DFT results

crystal & symmetry & system & experiment & method & result \\
\hline
PdAuSn$_2$ intermetallic & P$\bar{3}$m1, No. 164 & external pressure of 2 GPa & - & HSE & cell volume per atom 20.9 Å³ per atom \\
chalcopyrite AgAlSe2 & I-42d & - & refractive index 2.47 (chalcopyrite) & HSE03 & onset energy of strong light absorption (abs. coeff. 10/μm) 3.592 eV; reflectance (589 nm) 20.55 %; 589 nm refractive index 2.658; extinction coefficient at 589 nm 0.011; 193 nm refractive index 2.370; extinction coefficient at 193 nm 1.473 \\
Hg$_3$SeTe$_2$ & I$\bar{4}$m2, No. 119 & external pressure of 6 GPa & - & GGA-PBEsol & cell length a 4.410 Å; unit-cell edge length c 18.24 Å; ρ 8.760 g/cm^3; nearest-neighbor distance averaged over all atoms 2.659 Å; d$_{min}$(Te–first shell) 2.722 Å; longest center-to-vertex distance in the Te coordination polyhedron 2.722 Å \\
tin oxide (SnO) & Pmn2$_1$, No. 31 & +4.5% shear deformation between [100] and [001] & unstrained SnO (P4/nmm): smallest direct gap 2.27 eV & r2SCAN+rVV10 & calculated min. direct gap 2.327 eV \\
9R-BaRuO3 & R-3m & -0.75% uniaxial strain along [1-100] & - & r²SCAN & average strain perpendicular to the loading direction 0.211 % \\
CaCdTi4O8 & Amm2 & - & - & GGA-PBEsol & electronic density of states near the Fermi level (within about 0.4 eV) 0.427 states/eV per atom \\
NdNiAl$_2$ intermetallic & Cmcm, No. 63 & - & - & r²SCAN & net spin moment 0.90 μB per atom \\
zirconium tin selenide (ZrSn$_2$Se$_6$) & P$\bar{3}$1c, No. 163 & - & - & HSEsol & calculated min. direct gap 0.991 eV \\